DFT results

r2SCAN+rVV10 with HSE06 band edges gives Al(Sn) in As3Mg2PSn2 (C2, No. 5) (at the allowed chemical potentials that minimize its formation energy) a formation energy with Fermi level in mid gap of 0.73 eV.
r2SCAN with HSE06 band edges gives Se(As) in AlAsSeZn (R3m, No. 160) (at the allowed chemical potentials that minimize its formation energy) a formation energy with Fermi level in mid gap of 0.20 eV.
r2SCAN with HSE06 band edges predicts that H(i) in Al14Ca11O32 (C2, No. 5) (at the allowed chemical potentials that minimize its formation energy) has a formation energy with Fermi level in mid gap of -0.27 eV.
r2SCAN with HSE06 band edges predicts that Zr(Sc) in N3ScW (R3c, No. 161) (Δμ from equilibrium with the host's decomposition products) has a formation energy with Fermi level in mid gap of -0.73 eV.